Computed values

According to DD-r2SCAN, a vacancy of Ga next to interstitial H in wurtzite GaN (P63mc) (net spin 1 μB at charge +1 and 2 μB at charge 0) (remark: the spin is unsure; may be a broken-symmetry spin state; such values missed their lab check) has a vertical emission energy if radiative (electron capture at charge +1) of 2.17 eV, a vertical photoionization energy (electron release from charge 0) of 3.36 eV, a vertical emission energy if radiative (hole capture at charge 0) of 0.33 eV and a vertical photoionization energy (hole release from charge +1) of 1.52 eV.

At the r2SCAN level, an oxygen divacancy (VO–VO) in beta-gallia (at O sites with 3 Ga neighbors (average 1.91 Å) and 3 Ga neighbors (average 1.87 Å), spin moment 1 μB in the +3 charge state and 0 μB in the +2 charge state, with the +3 charge state in a metastable structure) (remark: one charge is never the lowest (negative U); the pair isn't bound at some charges; one charge would lose its carrier to a band; such energies were too low in their lab check) shows a vertical emission energy if radiative (electron capture at charge +3) of 1.65 eV.

At the DD-r2SCAN level, Bi at the Si position (BiSi) in α-quartz silicon dioxide (net spin moment: 1 μB for charge 0, 0 μB for charge -1) (remark: such values missed their lab check) shows a vertical emission energy if radiative (electron capture at charge 0) of 4.17 eV, a vertical photoionization energy (electron release from charge -1) of 7.20 eV, a vertical emission energy if radiative (hole capture at charge -1) of 3.38 eV and a vertical photoionization energy (hole release from charge 0) of 6.41 eV.

At the HSE06 level, F at the C position (FC) in 4H-silicon carbide (quasi-cubic C site, spin moment 1 μB in charge state +2 and 0 μB in charge state +1) (remark: one charge is never the lowest (negative U); such energies were too low in their lab check) shows a vertical emission energy if radiative (electron capture at charge +2) of 1.40 eV and a vertical photoionization energy (hole release from charge +2) of 1.74 eV.

According to HSE06, a N–H defect pair (N_O–H_i) in baddeleyite-type hafnium dioxide (oxygen site having 3 hafnium neighbours, mean distance 2.08 Å, excess of spin-up over spin-down worth 0 μB at charge +2 and 1 μB at charge +1) (remark: a lower electronic state was found; one charge is never the lowest (negative U); such energies were too low in their lab check) has a vertical emission energy if radiative (electron capture at charge +2) of 0.18 eV.

At the HISS level, Ru on Ge's site in diamond-cubic Ge (Fd-3m) (net spin 0 μB at charge 0 and 1 μB at charge -1) (remark: such values missed their lab check) shows a vertical emission energy if radiative (electron capture at charge 0) of 0.07 eV, a vertical photoionization energy (electron release from charge -1) of 0.38 eV, a vertical emission energy if radiative (hole capture at charge -1) of 0.68 eV and a vertical photoionization energy (hole release from charge 0) of 1.00 eV.

At the HISS level, a Zn–H defect pair (Zn_Ga–H_i) in IGZO (P2/m, No. 10) (cation-ordered structure, total magnetic moment 1 μB for q = +1 and 0 μB for q = 0) (remark: such values missed their lab check) shows a vertical emission energy if radiative (electron capture at charge +1) of 2.03 eV and a vertical photoionization energy (hole release from charge +1) of 2.01 eV.

According to HSE06, vanadium at the In position in bixbyite indium sesquioxide (indium site having 6 oxygen neighbours, mean distance 2.19 Å, excess of spin-up over spin-down worth 0 μB at charge +2 and 1 μB at charge +1) (remark: the host also self-traps holes; such energies were too low in their lab check) has a vertical emission energy if radiative (hole capture at charge +1) of 0.55 eV.

At the r2SCAN level, Au at the In position (AuIn) in indium(III) phosphide (net spin moment: 2 μB for charge 0, 1 μB for charge -1) (remark: the spin is unsure; such energies were too low in their lab check) shows a vertical emission energy if radiative (electron capture at charge 0) of 0.56 eV, a vertical photoionization energy (electron release from charge -1) of 0.77 eV, a vertical emission energy if radiative (hole capture at charge -1) of 0.26 eV and a vertical photoionization energy (hole release from charge 0) of 0.47 eV.

At the r2SCAN level, Os at the Zr position (OsZr) in monoclinic zirconium oxide (P2_1/c, No. 14) (net spin moment: 1 μB for charge -1, 0 μB for charge -2) (remark: the host also self-traps holes; such energies were too low in their lab check) shows a vertical emission energy if radiative (hole capture at charge -2) of 2.62 eV.

At the HISS level, substitutional F (FC) in cubic diamond (carbon) (net spin moment: 0 μB for charge +1, 1 μB for charge 0) (remark: such values missed their lab check) shows a vertical emission energy if radiative (electron capture at charge +1) of 3.76 eV, a vertical photoionization energy (electron release from charge 0) of 4.99 eV, a vertical emission energy if radiative (hole capture at charge 0) of 1.03 eV and a vertical photoionization energy (hole release from charge +1) of 2.26 eV.

According to r2SCAN, the Sc interstitial (Sc_i) in silicon (net spin moment: 1 μB for charge +2, 2 μB for charge +1) (remark: the spin is unsure; such energies were too low in their lab check) has a vertical emission energy if radiative (electron capture at charge +2) of 0.46 eV, a vertical photoionization energy (electron release from charge +1) of 0.56 eV, a vertical emission energy if radiative (hole capture at charge +1) of 0.21 eV and a vertical photoionization energy (hole release from charge +2) of 0.31 eV.

At the HSE06 level, a vacancy on the N sublattice (VN) in aluminum nitride (net spin moment: 0 μB for charge +3, 1 μB for charge +2) (remark: such energies were too low in their lab check) shows a vertical emission energy if radiative (electron capture at charge +3) of 3.52 eV and a vertical photoionization energy (hole release from charge +3) of 2.07 eV.

According to HISS, B on Ge's site next to a vacancy of Si in zinc-blende SiGe (F-43m) (an ordered alloy, net spin 1 μB at charge 0 and 2 μB at charge -1) (remark: the spin is unsure; such values missed their lab check) has a vertical emission energy if radiative (electron capture at charge 0) of 0.61 eV, a vertical photoionization energy (electron release from charge -1) of 0.91 eV, a vertical emission energy if radiative (hole capture at charge -1) of 0.45 eV and a vertical photoionization energy (hole release from charge 0) of 0.74 eV.

At the r2SCAN level, Zr at the La position (ZrLa) in hexagonal lanthanum(III) oxide (M_tot = 0 μ_B at q = +1, M_tot = 1 μ_B at q = 0, metastable state at q = +1) (remark: the host also self-traps holes; such energies were too low in their lab check) shows a vertical emission energy if radiative (hole capture at charge 0) of 3.01 eV.

At the HISS level, B at the Si position (BSi) in β-silicon nitride (P6_3/m, No. 176) (net spin moment: 1 μB for charge 0, 0 μB for charge -1) (remark: such values missed their lab check) shows a vertical emission energy if radiative (electron capture at charge 0) of 4.17 eV, a vertical photoionization energy (electron release from charge -1) of 6.33 eV, a vertical emission energy if radiative (hole capture at charge -1) of 0.30 eV and a vertical photoionization energy (hole release from charge 0) of 2.46 eV.